PBE gives Pb2GeSi5 (space group Cm) (on the lattice of Sn2GeSi5) (remark: without LO-TO splitting) a highest zone-center phonon frequency of 434 cm-1.
PBE predicts that AlSi$_2$Ta (space group R3m, rhombohedral) (at 8 GPa) has a density of states within about 0.2 eV of the Fermi level of 0.492 states/eV per atom and a mean Fermi velocity of 3.656 10⁵ m/s.
PET-OMAD-S (machine-learned potential) predicts that Sn5Si9 (space group R3m) (-1.2% uniaxial strain along [11-20]) has a volume of 24.7 Å³/atom.
PBE predicts that Heusler Co$_2$GaMn (space group Fm$\bar{3}$m, cubic) (+1.5% uniaxial strain along [110], other dimensions held) has a net magnetic moment of 1.03 μB/atom. Experiment gives unstrained Co2GaMn (cubic Heusler, Fm-3m) a saturation moment per atom of 1 μB.
PBEsol gives NaAlTe2 (space group I4/mcm) (+1.5% uniaxial strain along [100]) a mean electron effective mass of 0.28 m_e.
PBEsol predicts that InN$_2$Sc (space group P3m1, trigonal) (on the lattice of InGaN2) (remark: without LO-TO splitting) has a highest zone-center phonon frequency of 650 cm-1.
SCAN gives BeSiZr (space group P6$_3$/mmc, hexagonal) (-3% biaxial strain in the (11-20) plane) an energy relative to the unstrained cell of 29.41 meV/atom and a mean in-plane stress, positive in tension of -11.48 GPa.
HSE03 predicts that GeO$_8$SiZn$_4$ (space group I$\bar{4}$, tetragonal) has a calculated smallest direct gap of 4.131 eV.
RPBE gives NiAgIn (space group P63/mmc) a volume of 17.9 Å³/atom.
PET-OMAD-S (machine-learned potential) predicts that PbSiSn$_2$ (space group P3m1, trigonal) has a formation energy of 0.20 eV/atom.
r2SCAN predicts that AlIn$_2$P$_2$Sb (space group I$\bar{4}$m2, tetragonal) has a lowest optical phonon at the zone centre (negative if imaginary) of 48.21 cm⁻¹.
PBEsol predicts that Mo4Cr3N7 (space group C2/m) has a density of 8.126 g/cm³, a mean distance to the nearest neighbour of 2.053 Å, a lattice constant a of 9.794 Å, a lattice constant b of 4.141 Å, a lattice constant c of 6.548 Å and a β of the conventional cell of 101.0 °.
LDA predicts that AlBiCr$_2$ (space group P2$_1$, monoclinic) has a density of states within about 0.2 eV of the Fermi level of 1.101 states/eV per atom, a spin polarisation near the Fermi level of 28.25 % and a largest spin moment on one atom of 0.923 μB.
EAM (force field) predicts that Fe$_5$Mo$_3$ (space group Im$\bar{3}$m, cubic) (+1.2% biaxial strain in the (111) plane) has a volume of 13.3 Å³/atom.
PBEsol predicts that Ge$_2$Sb$_2$Se$_5$ (space group Cm, monoclinic) has a formation energy of -0.22 eV/atom.
HSE06@PBE gives Hf$_2$Se$_8$SnZr (space group I$\bar{4}$2m, tetragonal) a calculated band gap of 1.23 eV.